Simulation summary

Calculations on the gas-phase dissociative ionization e⁻ + guan → CH3CHNC(N(CH3)2)NCH(CH3)2 + CH3⁺ + 2 e⁻ (parent molecule: the neutral radical of the N,N'-diisopropyl-2-dimethylamidoguanidinato ligand) with PBE0-D3(BJ)//ωB97X-D3(BJ) (remark: not checked against measurements) yield a thermochemical threshold at 0 K of 10.99 eV.
Calculations on the gas-phase dissociative electron attachment e⁻ + Mo(Me-amd) → Mo + Me-amd⁻ (Me-amd: N,N'-dimethylacetamidinato) with ωB97M-V//ωB97X-D3(BJ) (remark: not checked against measurements) yield a thermochemical threshold at 0 K of 1.01 eV.
Calculations on electron-impact ion-pair formation from gas-phase InHCl2 giving InCl2⁺ and H⁻ with B2GP-PLYP-D3(BJ)//ωB97X-D3(BJ) (remark: not checked against measurements) yield a thermochemical threshold at 0 K of 10.36 eV.
Calculations on the gas-phase dissociative ionization e⁻ + In(allyl)Me2 → In(allyl)Me + CH3⁺ + 2 e⁻ with CCSD(T)//ωB97X-D3(BJ) (remark: not checked against measurements) yield a thermochemical threshold at 0 K of 12.47 eV.
With B2GP-PLYP-D3(BJ)//ωB97X-D3(BJ), we obtain for the gas-phase dissociative electron attachment e⁻ + InH2(NEtMe) → InH(NEtMe)⁻ + H (remark: not checked against measurements) a thermochemical threshold at 0 K of 1.32 eV.
With CCSD(T)//ωB97X-D3(BJ), we obtain for H atom elimination from MnH(CO)3 upon gas-phase electron capture to leave the Mn(CO)3⁻ anion (remark: not checked against measurements; some of this molecule's thresholds have a large triples correction; a ground state's spin is unsure; spin-contaminated) a thermochemical threshold at 0 K of 1.27 eV.
With ωB97M-V//ωB97X-D3(BJ), we obtain for the gas-phase ion-pair formation e⁻ + HfEtCl2 → HfEtCl⁺ (rearranged) + Cl⁻ + e⁻ (remark: not checked against measurements) a thermochemical threshold at 0 K of 8.22 eV.
With PBE0-D3(BJ)//ωB97X-D3(BJ), we obtain for the gas-phase electron-impact dissociative ionization Ir(CO)(NO) + e⁻ → CO⁺ + Ir(NO) + 2e⁻ (remark: not checked against measurements) a thermochemical threshold at 0 K of 16.72 eV.
Calculations on the gas-phase dissociative ionization e⁻ + GeCl3(StBu) → GeCl2(StBu)⁺ + Cl + 2 e⁻ with PBE0-D3(BJ)//ωB97X-D3(BJ) (remark: not checked against measurements) yield a thermochemical threshold at 0 K of 11.06 eV.
With CCSD(T)//ωB97X-D3(BJ), we obtain for the gas-phase dissociative electron attachment e⁻ + As(OH) → As + OH⁻ (remark: not checked against measurements) a thermochemical threshold at 0 K of 1.34 eV.
Calculations on the gas-phase ion-pair formation e⁻ + WF5(OSiMe3) → WF4(OSiMe3)⁺ + F⁻ + e⁻ with r2SCAN-D4//ωB97X-D3(BJ) (remark: not checked against measurements) yield a thermochemical threshold at 0 K of 9.11 eV.
Calculations on the gas-phase ion-pair formation e⁻ + SiCl2(SH) → SiCl(SH)⁺ + Cl⁻ + e⁻ with CCSD(T)//ωB97X-D3(BJ) (remark: not checked against measurements) yield a thermochemical threshold at 0 K of 8.33 eV.
Calculations on the gas-phase dissociative ionization e⁻ + SnH3(SiMe3) → SnH2(SiMe3) + H⁺ + 2 e⁻ with B2GP-PLYP-D3(BJ)//ωB97X-D3(BJ) (remark: not checked against measurements) yield a thermochemical threshold at 0 K of 16.61 eV.
With PBE0-D3(BJ)//ωB97X-D3(BJ), we obtain for the gas-phase ion-pair formation e⁻ + Al(MeCp) → Al⁺ + MeCp⁻ + e⁻ (remark: not checked against measurements) a thermochemical threshold at 0 K of 8.41 eV.
Calculations on the gas-phase dissociative electron attachment e⁻ + GaH2Et → GaH2⁻ + C2H5 with B2GP-PLYP-D3(BJ)//ωB97X-D3(BJ) (remark: not checked against measurements) yield a thermochemical threshold at 0 K of 1.91 eV.
Calculations on the gas-phase dissociative electron attachment e⁻ + SiF3(OtBu) → SiF2(OtBu)⁻ + F with B2GP-PLYP-D3(BJ)//ωB97X-D3(BJ) (remark: not checked against measurements) yield a thermochemical threshold at 0 K of 5.12 eV.
With PBE0-D3(BJ)//ωB97X-D3(BJ), we obtain for the gas-phase dissociative ionization e⁻ + SiF2(OSiMe3) → SiF2 + OSiMe3⁺ (rearranged) + 2 e⁻ (remark: not checked against measurements) a thermochemical threshold at 0 K of 9.76 eV.
With B2GP-PLYP-D3(BJ)//ωB97X-D3(BJ), we obtain for the gas-phase dissociative electron attachment e⁻ + InCl2(dmae) → InCl2⁻ + dmae (dmae: 2-dimethylaminoethoxo) (remark: not checked against measurements) a thermochemical threshold at 0 K of 0.83 eV.
Calculations on the ZrCl + H⁻ channel of DEA to gaseous ZrHCl with B2GP-PLYP-D3(BJ)//ωB97X-D3(BJ) (remark: not checked against measurements; a ground state's spin is unsure) yield a thermochemical threshold at 0 K of 2.57 eV.
With ωB97M-V//ωB97X-D3(BJ), we obtain for dissociative electron attachment to gas-phase SnCl(OH)3 forming OH⁻ and SnCl(OH)2 (remark: not checked against measurements) a thermochemical threshold at 0 K of 1.98 eV.
Calculations on electron-impact ion-pair formation from gas-phase GeF3Br giving GeF2Br⁺ and F⁻ with B2GP-PLYP-D3(BJ)//ωB97X-D3(BJ) (remark: not checked against measurements) yield a thermochemical threshold at 0 K of 10.96 eV.
Calculations on the gas-phase dissociative ionization e⁻ + BF2Cl → BFCl + F⁺ + 2 e⁻ with CCSD(T)//ωB97X-D3(BJ) (remark: not checked against measurements) yield a thermochemical threshold at 0 K of 24.56 eV.
Calculations on the OsO2F + O⁻ channel of DEA to gaseous OsO3F with ωB97M-V//ωB97X-D3(BJ) (remark: not checked against measurements) yield a thermochemical threshold at 0 K of 2.07 eV.
Calculations on the gas-phase dissociative ionization e⁻ + PhNHMe → C7H8N (SMILES C[N]c1ccccc1) + H⁺ + 2 e⁻ (parent molecule: N-methylaniline) with B2GP-PLYP-D3(BJ)//ωB97X-D3(BJ) (remark: this method's mean absolute error is over its lab check's limit; spin-contaminated) yield a thermochemical threshold at 0 K of 17.44 eV.
Calculations on the reaction ScI2(OH)(g) + e⁻ → ScI(OH)⁺(g) + I(g) + 2e⁻ with ωB97M-V//ωB97X-D3(BJ) (remark: not checked against measurements) yield a thermochemical threshold at 0 K of 10.17 eV.
Calculations on the gas-phase dipolar dissociation e⁻ + AlCl3(AsH3) → AlCl3⁻ + AsH3⁺ + e⁻ with CCSD(T)//ωB97X-D3(BJ) (remark: not checked against measurements) yield a thermochemical threshold at 0 K of 8.97 eV.
Calculations on the gas-phase dissociative ionization e⁻ + GeHEt2 → GeEt2 + H⁺ + 2 e⁻ with ωB97M-V//ωB97X-D3(BJ) (remark: not checked against measurements) yield a thermochemical threshold at 0 K of 15.71 eV.
With PBE0-D3(BJ)//ωB97X-D3(BJ), we obtain for the gas-phase ion-pair formation e⁻ + iPr-fmd → (CH3)2CHNCH⁻ + NiPr⁺ (rearranged) + e⁻ (parent molecule: the neutral radical of the N,N'-diisopropylformamidinato ligand) (remark: not checked against measurements) a thermochemical threshold at 0 K of 9.53 eV.
Calculations on the gas-phase electron-impact dissociative ionization e + SnCl3(NiPr2) → SnCl3⁺ + NiPr2 + 2e with B2GP-PLYP-D3(BJ)//ωB97X-D3(BJ) (remark: not checked against measurements) yield a thermochemical threshold at 0 K of 11.29 eV.
With r2SCAN-D4//ωB97X-D3(BJ), we obtain for the reaction NbCl5(CO)(g) + e⁻ → NbCl4(CO)⁺(g) + Cl(g) + 2e⁻ (remark: not checked against measurements) a thermochemical threshold at 0 K of 10.67 eV.
With CCSD(T)//ωB97X-D3(BJ), we obtain for the gas-phase dissociative electron attachment e⁻ + ZrCl3(OMe) → ZrCl3 + OCH3⁻ (remark: not checked against measurements) a thermochemical threshold at 0 K of 3.58 eV.
With PBE0-D3(BJ)//ωB97X-D3(BJ), we obtain for the gas-phase dissociative ionization e⁻ + EtSH → CH3CH2S + H⁺ + 2 e⁻ (parent molecule: ethanethiol) (remark: not checked against measurements) a thermochemical threshold at 0 K of 17.19 eV.